{"compound": "one Mo_N substitutional defect in the outermost atomic plane of the ε-TaN(10-11) surface with N termination", "system": "Mo moves off-site on relaxation", "method": "RPBE on rescaled rev-vdW-DF2 geometries", "remark": "the same calculation in rev-vdW-DF2 missed its lab check on pure metals; reference state: metastable, as a structure with a displaced host atom lies over 1 eV lower", "segregation energy (from the like site 4.8 Å deep, negative if this site is favored) [eV]": -4.80}